Simulation summary

Task: estimate the r²SCAN result for Sr3Sn4Bi (I4/mcm, #140).
Answer: ε_1 at 633 nm -2.5 and ε_2 at 633 nm 22

Task: estimate the r²SCAN+rVV10 result for La5As4Se (C2/m, #12).
Answer: ε_1 at 633 nm 9.8 and ε_2 at 633 nm 7.1